compound, space group, case, functional, remark, result
a 4-layer stack of InSe in AbbA BccB AbbA BccB stacking, -, "sites lettered from the bottom, anions in capitals", rev-vdW-DF2, not checked against measurements, "lattice constant (fixed at the monolayer value) 4.035 Å; interlayer binding energy per unit area per interface 15.87 meV/Å^2; out-of-plane potential difference (top minus bottom, in vacuum) -7.7 mV; OOP 2D polarization (positive when pointing up) -0.068 pC/m"
copper, Fm3̄m, "randomly distributed C interstitials, 2.9 for every 100 atomic sites of the perfect crystal", GGA-PBEsol, -, minimum interatomic distance r_min for C-C pairs 2.82 Å; minimum C–Cu nearest-neighbor distance 1.88 Å; minimum interatomic distance r_min for Cu-Cu pairs 2.44 Å
amorphous In-Ga-Zn oxide (In:Ga:Zn = 1:1:2), -, "O atom (bonded to 4 Zn; 2.63 Å from the defect) at an O vacancy holding one H (charge -1; as H on metal; the missing O was bonded to 1 In, 1 Ga and 2 Zn; nearest metals Zn at 2.0 Å, Ga at 2.0 Å, In at 2.1 Å, Zn at 2.3 Å and Zn at 3.4 Å)", LAK on r2SCAN geometries, "such values missed their lab check; a learned potential made the glass; it may ionize in a larger cell; metals trap two of the electrons, and in HSE06 such forms are almost never as stable as charge +1", C_Q (e²qQ/h) of ¹⁷O 3.43 MHz
β-Ga2O3, C2/m, "Li on Ga's site, in its lowest form at each charge", HSE, not checked against measurements, "change in defect formation energy at -1.5% volumetric strain under hydrostatic deformation, charge state -2, Fermi level at the VBM 56 meV; change in defect formation energy at +1.5% volumetric strain under hydrostatic deformation, charge state -2, Fermi level at the VBM -68 meV; strain-induced shift in formation energy under -2% in-plane biaxial strain on (001), q = -2, E_F = E_VBM 55 meV; strain-induced shift in formation energy under +2% in-plane biaxial strain on (001), q = -2, E_F = E_VBM -346 meV; change in defect formation energy at -1% strain under uniaxial stress along [100], charge state -2, Fermi level at the VBM 4 meV; change in defect formation energy at +1% strain under uniaxial stress along [100], charge state -2, Fermi level at the VBM -14 meV"
phosphosilicate glass with one P to eight Si (modelled as Si32P4O74), -, "one CO molecule, at one cell's bottleneck, in a ring of 9 Si, 1 P and 10 O atoms, centred 2.13 Å from the nearest atom of the undisturbed glass, closest contact C to O 2.47 Å", r2SCAN+rVV10, not checked against measurements; the glass is a bond-switching model, "permeation barrier (highest point on the lowest-barrier path through the glass, relative to the free gas) 0.67 eV; diffusion activation energy E_D (maximum along the most favourable pathway through the glass, measured from the most stable site) 0.96 eV; change in the permeation barrier due to zero-point motion 0.06 eV"
gas-phase reaction SiI3OH → SiI2O + HI, -, -, PBE0-D3(BJ), -, abs(ν_imag) at the TS 148 cm^-1; Si-I bond length in the transition state (breaking bond) 3.255 Å; O-H bond length in the transition state (breaking bond) 1.752 Å; length of the forming I-H bond in the transition state 1.671 Å
interstitial O in a stack of monoclinic HfO2(010) between TiN(001) electrodes with 3.7 more O per nm², -, "1.7 Å from the electrode's outer plane at interface 1, 9.4×10¹³ per cm²", LAK, one site in one model, defect-to-electrode electron transfer (Bader charge analysis) -1.03; net Bader charge of the O atom -1.22 e
zincblende SiGe, F4̄3m, "complex formed by a Si vacancy and a substitutional B impurity at the Ge site, ordered alloy, lowest-energy configuration for each charge state", DD-r2SCAN, not checked against measurements, "algebraically smallest eigenvalue of P_ij, the elastic dipole tensor, in the 0 charge state (positive if the crystal expands) -21.6 eV; middle principal value of the elastic dipole tensor P_ij at q = 0 (positive = expands the crystal) -10.2 eV; P_1 in the 0 charge state (elastic dipole principal values ordered P_1 ≥ P_2 ≥ P_3, positive for dilatation of the crystal) -4.0 eV"
product complex of the gas-phase reaction Ti(N(CH3)2)4 + C6H5OH → Ti(OC6H5)(N(CH3)2)3 + HN(CH3)2, -, "singlet; second reactant: a molecular model of a phenolic hydroxyl; surface modeled: an oxidised carbon mask, or a resist", ωB97M-V//ωB97X-D3(BJ), not checked against measurements, enthalpy change from the free reactants at 298 K -119.3 kJ/mol
Si on Hf's site in a stack of amorphous HfO₂ between Ru(0001) electrodes, -, "d = 3.0 Å from the electrode's outermost plane, interface 1, 5 O + 3 Ru coordination, 10.5×10¹³ cm^-2", LAK, one site in one model; includes another atom's leaving its site; includes a wider rearrangement of the stack; far spins add noise; not checked against measurements, "E^f (electrode Fermi level, μ_Si from Si, μ_Hf from hcp Hf) 2.18 eV"
gas-phase dissociation 1-C4F8 → CF3CF2CFCF + F, -, parent molecule: octafluoro-1-butene, r2SCAN-D4//ωB97X-D3(BJ), not checked against measurements, bond dissociation energy D_0 5.30 eV
clean (100) surface of TiN, -, "reaction [C2H3O2]* + Ru(EtCp)2 → EtCp* + [C2H3O2]Ru(EtCp)* (Ru(EtCp)2 = bis(ethylcyclopentadienyl)ruthenium) at a full inhibitor layer of acetic acid (bound by AcOH → C2H3O2* + ½ H2; 5.6 per nm²), 1.78 nm² supercell", rev-vdW-DF2//r2SCAN+rVV10, "not checked against measurements; from a constrained structure, not a true saddle", apparent barrier (transition state vs. separated reactants) 4.72 eV; activation barrier from the adsorbed state 5.20 eV
dissociative electron capture by gaseous AuCl(PH₃) to give Au(PH₃)⁻ and atomic chlorine, -, -, r2SCAN-D4//ωB97X-D3(BJ), not checked against measurements, thermochemical threshold at 0 K 3.07 eV
gaseous InF3(OMe2), -, name: (dimethyl ether)trifluoroindium, r2SCAN-D4//ωB97X-D3(BJ), not checked against measurements, vertical ionization energy 11.19 eV; AIE (cation is a loosely bound fragment complex) 10.07 eV; electron affinity at the fixed neutral geometry 0.35 eV; EA_ad (anion is a loosely bound fragment complex) 1.69 eV; vertical photodetachment energy of the anion (loosely associated fragments) 3.78 eV
wurtzite-type Al₀.₆₇Sc₀.₃₃N with lutetium substituted on 12.5% of the cation sites, -, "stress-free, Al₂₆Sc₁₆Lu₆N₄₈ SQS supercell, one configuration", GGA-PBEsol, -, longitudinal sound velocity v_33^D 7.02 km/s
Ni(CH2CHCH2)Cp adsorbed on Ni/Si-terminated NiSi(010) (axes b < a < c), -, -, RPBE//rev-vdW-DF2, the same calculation in rev-vdW-DF2 missed its lab check on binding energies, "ΔG_ads (harmonic approximation, 200 °C, 10 Pa) 0.75 eV; ΔG_ads (harmonic approximation, 300 °C, 10 Pa) 1.04 eV; ΔG_ads (harmonic approximation, 400 °C, 10 Pa) 1.33 eV"